Simulation summary

Crystal, System, Theory, Remark, Result
Ta2O5 glass, "reaction Ta-O + HF → Ta-F + H-O of one molecule with one Ta-O bond, before exposure to the molecule, at a single typical 2.07 Å bond, target Ta 6-fold coordinated by O, leaving O 3-fold by Ta at 106° and 106° to the bond", r2SCAN+rVV10, a learned potential made the glass, Bader charge of the attacked Ta 2.95 e; Bader charge of the leaving O -1.24 e
Ta3N5 glass, "reaction Ta-N + HF → Ta-F + H-N of one molecule with one Ta-N bond, one site picked for a low TS (d(Ta–N) = 1.96 Å, CN(attacked Ta) = 5 N, CN(leaving N) = 3 Ta, ∠Ta–N–Ta = 98° and 151° to the bond), product", r2SCAN+rVV10, a learned potential made the glass; other bonds change too; the molecule falls apart with no barrier; the attacked bond doesn't fully break, Bader charge of the attacked Ta 2.68 e; Bader charge of the leaving N -1.50 e; Bader charge of the molecule's F -0.76 e; Bader charge of the transferred H 0.42 e